DFT results

* Pb2SnF6 in C2/c, monoclinic: r²SCAN total magnetic moment per atom 0.00 Bohr magnetons per atom